| Compound | Symmetry | Theory | Result | experimental value |
|---|---|---|---|---|
| NaNbS2 | P6_3/mmc | r²SCAN | calculated direct band gap 1.48 eV | - |
| OsRh15As8 | P-42m | r²SCAN | G-modulus 78 GPa; modulus of elasticity 208 GPa | - |
| Zn2NiFe3O8 | C2/m | r²SCAN+U | largest atomic magnetic moment 4.00 μ_B; saturation magnetization 0.00 T; E(lowest non-FM order) − E(FM) -7 meV per magnetic atom | - |
| CsLi2Sb | P-3m1 | r²SCAN+rVV10 | decomposition energy ΔEd (compound minus competing phases) 76 meV/atom | - |
| Zr2Sn(010) | Pnma | r²SCAN | work function φ 4.0 eV | - |
| Ce7Y2Pt2Pa2O24 | Cm | r²SCAN | enthalpy of formation -3.4 eV per atom | - |
| InSe | P-3m1 | r²SCAN+rVV10 | calculated band gap 0.6 eV | InSe (γ, R3m): band gap 1.29 eV |
| KTi7C26S14 | P3 | r²SCAN+rVV10 | enthalpy of formation -0.7 eV per atom | - |